Simulation summary

Task: estimate the GGA-PBEsol result for NaInSe₂ (112̄0) in R3̄m, #166 (6.0 Å thin film).
Answer: ionization energy 4.7 eV

Q: What does HSEsol+SOC give for MgAuZn₂ in I4̄m2, #119?
A: The density of states within about 0.2 eV of the Fermi energy is 0.207 states/eV per atom and the avg. Fermi velocity vF is 11.98 10⁵ m/s.

Task: estimate the r2SCAN+SOC result for TaSi₂C₃ (110) in Cmc2₁, #36 (9.8 Å thin film).
Answer: work function φ 3.5 eV

Task: estimate the PET-OMat-S (machine-learned potential) result for MnFe₂Ni in P6̄m2, #187.
Answer: V/N 11 Å^3/atom